DFT results

Task: estimate the DFT-PBE result for C_N⁰ in Hf₂ZrCN₂ (space group P3̄m1, no. 164) (24-atom cell, from the pure elements).
Answer: defect formation energy 1.37 eV